At the r2SCAN level, Ta2CrB2 (P4/mbm) shows an intrinsic resistivity at 300 K of 35.0 micro-ohm cm.

At the r2SCAN level, RuIr2 (Immm) shows an intrinsic resistivity at 300 K of 7.1 micro-ohm cm.

At the r2SCAN level, Ti2TaSi6 (C222) shows an intrinsic resistivity at 300 K of 12.6 micro-ohm cm.

According to r2SCAN, NiPdSi2 (P21/m) has an intrinsic resistivity at 300 K of 15.6 micro-ohm cm.

At the r2SCAN level, TiVN (P4/nmm) shows an intrinsic resistivity at 300 K of 16.0 micro-ohm cm.

At the r2SCAN level, WMo (Fd-3m) shows an intrinsic resistivity at 300 K of 6.2 micro-ohm cm.

According to r2SCAN, C40 niobium disilicide (P6222) has an intrinsic resistivity at 300 K of 30.9 micro-ohm cm. As measured, NbSi2 (P6222) has a resistivity of 50 μΩ cm.

According to r2SCAN, Zr2Zn2In (Cmmm) has an intrinsic resistivity at 300 K of 36.6 micro-ohm cm.